First-principles data

| crystal | space group | case | theory | work function Φ [eV] |
|---|---|---|---|---|
| tetragonal Ba1 In2 Ir4 Sn4 | I-42m, No. 121 | (100)-oriented surface, 10.6 Å thick film | sX-LDA | 4.23 |